{"compound": "SiC", "space_group": "C2", "system": "Ga substituting for Si (site 2 of 3), 1 in 15", "method": "GGA-PBEsol", "remark": "doubtful: two programs disagree under PBEsol", "substitution energy [eV]": -0.35}